Computed values

Pt3IrGe2Si2 (Pm, monoclinic) | vdW-DF-cx | formation energy from the elements: -0.53 eV/atom
Pb4C3Ge (Amm2, orthorhombic) | r²SCAN | formation energy from the elements: 1.23 eV/atom
AsO2 (P42/mnm, tetragonal) | rVV10 (remark: doubtful: it includes the strain energy of another functional's geometry) | formation energy from the elements: -1.01 eV/atom [experimental value: As2O4 (phase not stated): formation enthalpy = -189.7 kcal/mol (298 K)]
Mo3W2VC6 (P3m1, trigonal) | MACE-MPA-0 (machine-learned potential) | formation energy from the elements: -0.14 eV/atom
In2TeSe (R3m, rhombohedral) | rVV10 | formation energy from the elements: -0.37 eV/atom
rock-salt InSe | PET-MAD-S 1.6 (machine-learned potential) | formation energy from the elements: -0.56 eV/atom [experimental value: InSe (phase not stated): formation enthalpy = -118 kJ/mol (298.15 K)]
TaLaSn2O6 (Pmm2, orthorhombic) | PBEsol | formation energy from the elements: -2.25 eV/atom
LiRhPdBi (F-43m) | PBEsol | formation energy from the elements: -0.30 eV/atom
InYLi2O4 (I-4m2, tetragonal) | PBE | formation energy from the elements: -2.29 eV/atom
SnPbSTe (Pmmn, orthorhombic) | PET-OMat-S (machine-learned potential) | formation energy from the elements: -0.40 eV/atom
stannite-type SnHgCu2Se4 | r²SCAN | formation energy from the elements: -0.33 eV/atom
Sn2MnNaF11 (C2/m, monoclinic) | PBE+U | formation energy from the elements: -2.89 eV/atom